Computed values

bare Ru(0001), inhibitor layer of diethyl disulfide (bound by Et2S2 → 2 C2H5S*), 1.57 nm² cell / r²SCAN+rVV10 (remark: this method missed its lab check on layers' densities and losses) / differential reaction energy per molecule between coverages of 0 and 0.6 nm⁻² -5.51 eV / differential reaction energy per molecule between coverages of 0.6 and 1.3 nm⁻² -5.22 eV / differential reaction energy per molecule between coverages of 1.3 and 1.9 nm⁻² -5.08 eV / differential reaction energy per molecule between coverages of 1.9 and 2.5 nm⁻² -4.14 eV / differential reaction energy per molecule between coverages of 2.5 and 3.2 nm⁻² -2.22 eV
amorphous HfO2 with 6.7 OH per nm², inhibitor layer of HCOOH (bound by HCOOH + OH* → CHO2* + H2O), 1.19 nm² cell / r²SCAN+rVV10 (remark: this method missed its lab check on layers' densities and losses; one patch of a glass that a learned potential made) / differential reaction energy per molecule between coverages of 0 and 0.8 nm⁻² -0.59 eV / differential reaction energy per molecule between coverages of 0.8 and 1.7 nm⁻² -0.52 eV / differential reaction energy per molecule between coverages of 1.7 and 2.5 nm⁻² -0.70 eV / differential reaction energy per molecule between coverages of 2.5 and 3.3 nm⁻² -0.33 eV / differential reaction energy per molecule between coverages of 3.3 and 4.2 nm⁻² -0.69 eV / differential reaction energy per molecule between coverages of 4.2 and 5 nm⁻² -0.21 eV
α-SiO2(0001) (quartz) bearing 9.7 geminal Si-OH groups per nm², ordered monolayer of the silanetriol C10H7F17O3Si (O-H* + R-Si(OH)3 → O-Si(OH)2R* + H2O, R = 1H,1H,2H,2H-perfluorodecyl) / rev-vdW-DF2 (remark: not checked against measurements; the silanes aren't cross-linked; a small difference, which magnifies errors) / reaction energy per additional molecule as coverage goes from 2.44 to 3.25 nm⁻² (negative if favourable) -0.2 eV
amorphous MoO3 surface bearing 4.1 OH groups per square nanometer, a model of the native oxide on Mo metal, inhibitor layer of trimethoxy(propyl)silane (bound by Si(nPr)(OMe)3 → SiC5H13O2* + CH3O*), surface cell area 1.46 nm² / HSE06-D3(BJ)//r²SCAN+rVV10 (remark: r2SCAN+rVV10 missed its lab check on layers' densities and losses; one patch of a glass that a learned potential made; the reference surface relaxed to a lower form) / differential reaction energy per molecule between coverages of 0 and 0.7 nm⁻² -1.04 eV
α-Al2O3 (surface orientation (0001), no adsorbates), ordered monolayer of the thiol C2H6S (R-SH → RS* + H*, R = ethyl, H* on a surface anion) / rev-vdW-DF2 (remark: not checked against measurements; a small difference, which magnifies errors) / reaction energy per additional molecule as coverage goes from 2.56 to 3.41 nm⁻² (negative if favourable) -1.5 eV / reaction energy per additional molecule as coverage goes from 3.41 to 5.11 nm⁻² (negative if favourable) -1.5 eV
amorphous Si2N2O surface model with NH2, OH and NH groups at respective areal densities of 1.7, 3.4 and 3.4 nm⁻², inhibitor layer of butanethiol (bound by BuSH + NH2* → C4H9S* + NH3), surface cell area 1.18 nm² / HSE06-D3(BJ)//r²SCAN+rVV10 (remark: r2SCAN+rVV10 missed its lab check on layers' densities and losses; one patch of a glass that a learned potential made; the slab has a lower form; this layer may not form) / differential reaction energy per molecule between coverages of 0 and 0.8 nm⁻² -0.49 eV
clean TiN (100) facet, inhibitor layer of butylphosphonic acid (bound by BuPO3H2 → PC4H10O3* + ½ H2), surface cell area 1.78 nm² / optB88-vdW//r²SCAN+rVV10 (remark: r2SCAN+rVV10 missed its lab check on layers' densities and losses; its electronic state is in doubt) / differential reaction energy per molecule between coverages of 0 and 0.6 nm⁻² -3.09 eV / differential reaction energy per molecule between coverages of 0.6 and 1.1 nm⁻² -3.95 eV / differential reaction energy per molecule between coverages of 1.1 and 1.7 nm⁻² -3.60 eV / differential reaction energy per molecule between coverages of 1.7 and 2.2 nm⁻² -3.76 eV / differential reaction energy per molecule between coverages of 2.2 and 3.4 nm⁻² -3.30 eV / differential reaction energy per molecule between coverages of 3.4 and 3.9 nm⁻² -3.19 eV
β-Si3N4(0001) terminated with 6.0 OH nm⁻² and 6.0 NH nm⁻², ordered monolayer of the silanetriol C11H26O3Si (O-H* + R-Si(OH)3 → O-Si(OH)2R* + H2O, R = undecyl) / rev-vdW-DF2 (remark: not checked against measurements; the silanes aren't cross-linked; a small difference, which magnifies errors) / reaction energy per additional molecule as coverage goes from 2.00 to 4.00 nm⁻² (negative if favourable) -0.8 eV
bare W(110), inhibitor layer of pyridine (bound by pyridine → C5H4N* + ½ H2), 1.48 nm² cell / RPBE//r²SCAN+rVV10 (remark: r2SCAN+rVV10 missed its lab check on layers' densities and losses) / differential reaction energy per molecule between coverages of 4 and 4.7 nm⁻² 0.12 eV / differential reaction energy per molecule between coverages of 4.7 and 5.4 nm⁻² 2.62 eV
bare Mo(110), inhibitor layer of butanoic acid (bound by nPrCOOH → C4H7O* + O* + ½ H2), 1.54 nm² cell / optB88-vdW//r²SCAN+rVV10 (remark: r2SCAN+rVV10 missed its lab check on layers' densities and losses; the first product reacted further) / differential reaction energy per molecule between coverages of 3.9 and 4.6 nm⁻² -2.03 eV
bare C54-TiSi2(001), inhibitor layer of aniline (bound by aniline → C6H6N* + H*), 1.57 nm² cell / rev-vdW-DF2//r²SCAN+rVV10 (remark: r2SCAN+rVV10 missed its lab check on layers' densities and losses; the full layer is bonded otherwise than a lone molecule; the slab has a lower form) / differential reaction energy per molecule between coverages of 3.8 and 4.5 nm⁻² -0.93 eV
bare Pt(111), inhibitor layer of ethanol (bound by EtOH → C2H5O* + ½ H2), 1.67 nm² cell / rev-vdW-DF2//r²SCAN+rVV10 (remark: r2SCAN+rVV10 missed its lab check on layers' densities and losses) / differential reaction energy per molecule between coverages of 3.6 and 4.2 nm⁻² -0.10 eV / differential reaction energy per molecule between coverages of 4.2 and 4.8 nm⁻² 0.13 eV
bare monoclinic WO3(001) substrate, ordered monolayer of the carboxylic acid C13H10O2 (R-COOH → RCOO* + H*, R = biphenyl-4-yl, H* on a surface anion) / r²SCAN+rVV10 on rev-vdW-DF2 geometries (remark: not checked against measurements; a small difference, which magnifies errors; at one density or more, protons moved, so the layer isn't quite the equation's product) / reaction energy per additional molecule as coverage goes from 1.84 to 3.69 nm⁻² (negative if favourable) -2.2 eV
bare wurtzite ZnO(10-10), ordered monolayer of the thiol C10H5F17S (R-SH → RS* + H*, R = 1H,1H,2H,2H-perfluorodecyl, H* on a surface anion) / rev-vdW-DF2 (remark: not checked against measurements; a small difference, which magnifies errors) / reaction energy per additional molecule as coverage goes from 1.99 to 2.39 nm⁻² (negative if favourable) -2.5 eV / reaction energy per additional molecule as coverage goes from 2.39 to 2.98 nm⁻² (negative if favourable) -2.5 eV
bare rutile SnO2(110), ordered monolayer of the thiol C12H26S (R-SH → RS* + H*, R = dodecyl, H* on a surface anion) / rev-vdW-DF2 (remark: not checked against measurements; sensitive to the slab's thickness; a small difference, which magnifies errors; at one density or more, the slab's gap closes, so charge may pass between its sides) / reaction energy per additional molecule as coverage goes from 3.11 to 4.66 nm⁻² (negative if favourable) -1.0 eV
Cu2O(100) model of the Cu native oxide, with 5.6 bridging OH sites per nm², inhibitor layer of aniline (bound by aniline + OH* → C6H6N* + H2O), surface cell area 1.43 nm² / HSE06-D3(BJ)//r²SCAN+rVV10 (remark: r2SCAN+rVV10 missed its lab check on layers' densities and losses) / differential reaction energy per molecule between coverages of 4.2 and 4.9 nm⁻² 0.15 eV